Compound  Method  Remark  Theoretical optical gap E_opt from Tauc extrapolation [eV]  Real part of the refractive index at 633 nm
amorphous HfO₂-Ta₂O₅ (molar ratio 72.6:27.4)  r2SCAN with HSE06's shift  a learned potential made the glass  5.010  2.069
a-SiZrOxNy (Si:Zr = 84:16, O:N = 71:29)  r2SCAN with HSE06's shift  a learned potential made the glass  3.994  1.767
a-Zr0.51Al0.37La0.12O1.755  r2SCAN with HSE06's shift  a learned potential made the glass  5.369  1.986
a-Hf0.51Ba0.17Al0.16Ta0.16O1.83  r2SCAN with HSE06's shift  a learned potential made the glass  5.225  1.965
amorphous Ta61Si34Hf5 oxide  r2SCAN with HSE06's shift  a learned potential made the glass  4.840  1.909
a-Si0.72B0.28O1.86  r2SCAN with HSE06's shift  a learned potential made the glass  8.072  1.469
a-Zr0.32Ta0.27Al0.26Hf0.15O2.005  r2SCAN with HSE06's shift  a learned potential made the glass  4.830  2.063
amorphous Al67Si26B7 oxynitride with 48% N  r2SCAN with HSE06's shift  a learned potential made the glass  4.798  1.848